Task: estimate the r2SCAN result for LaMgSi [P63/mmc].
Answer: magnetization M 0.22 Bohr magnetons per atom

Task: estimate the PBE result for AcPt3Zn2 [P6/mmm].
Answer: magnetization M 0.00 Bohr magnetons per atom

Task: estimate the r2SCAN result for W2Tb2Si2C [I4/mmm] (remark: 4f moments left out).
Answer: magnetization M 0.07 Bohr magnetons per atom

Task: estimate the r2SCAN+rVV10 result for BaZrPt2 intermetallic [Pmmn].
Answer: magnetization M 0.00 Bohr magnetons per atom

Q: What does r2SCAN+rVV10 give for mercury cadmium fluoride (Hg2CdF6) [I4/mmm]?
A: The magnetization M is 0.00 Bohr magnetons per atom.

Q: What does r2SCAN+rVV10 give for PbSnB2O6 [R-3]?
A: The magnetization M is 0.00 Bohr magnetons per atom.

Task: estimate the r2SCAN result for indium tin tantalum oxide (InSn2TaO8) [C2/m].
Answer: magnetization M 0.00 Bohr magnetons per atom

Task: estimate the r2SCAN result for Y3AsS3 [R3c].
Answer: magnetization M 0.00 Bohr magnetons per atom

Task: estimate the r2SCAN+rVV10 result for magnesium titanium nitride (MgTiN2) [R-3m].
Answer: magnetization M 0.00 Bohr magnetons per atom

Task: estimate the r2SCAN result for Ni3Cu2Be5Ga2 intermetallic [I4mm].
Answer: magnetization M 0.01 Bohr magnetons per atom

Task: estimate the PBEsol result for SmNi2Si2 [I4/mmm] (remark: 4f moments left out).
Answer: magnetization M 0.00 Bohr magnetons per atom

Task: estimate the HSE06+D3 result for K2Sn2S5 [C2/c].
Answer: magnetization M 0.00 Bohr magnetons per atom

Task: estimate the r2SCAN+rVV10 result for YInF6 [P-6].
Answer: magnetization M 0.00 Bohr magnetons per atom

Q: What does vdW-DF3-opt2 give for ilmenite-type potassium metaantimonate?
A: The magnetization M is 0.00 Bohr magnetons per atom.

Task: estimate the r2SCAN result for titanium diphosphide (TiP2) [Cmc21].
Answer: magnetization M 0.00 Bohr magnetons per atom

Q: What does r2SCAN+rVV10 give for strontium zirconium titanium oxide (Sr5ZrTi4O15) [R-3m]?
A: The magnetization M is 0.00 Bohr magnetons per atom.